Simulation summary

| formula | symmetry | system | theory | remark | net spin on the atom (in its Voronoi cell) [electrons] |
|---|---|---|---|---|---|
| diamond cubic silicon | Fd3̄m | substitutional C dopant neighboring the vacancy, charge -1, spin 1/2, about Cs symmetry, nucleus: Si with 4 Si at 2.35 to 2.36 Å, 3.81 Å from the atom with the most spin, mean of 2 alike | DD-PBE0 on HSE06 geometries | - | 0.037 |
| m-hafnium oxide | - | Al replacing Hf neighboring a H interstitial defect, charge -1, spin 1/2, about C1 symmetry, nucleus: Hf with 7 O at 2.06 to 2.28 Å, 3.27 Å from the atom with the most spin | PBEsol on HSE06 geometries | this charge is never the stable one | 0.095 |
| 4H-silicon carbide | - | B replacing C neighboring B replacing C, 4H polytype, charge -1, spin 1/2, on the quasi-cubic site of C and the quasi-cubic site of C, about Cs symmetry, nucleus: C with 4 Si at 1.84 to 1.89 Å, 3.1 Å from the atom with the most spin | r²SCAN on HSE06 geometries | - | 0.020 |
| beta-silicon nitride | - | Ta interstitial defect, charge -2, spin 1/2, about C1 symmetry, nucleus: Si with 4 N at 1.83 to 1.93 Å, 2.85 Å from the atom with the most spin | PBEsol on HSE06 geometries | a lower, rearranged state exists | 0.016 |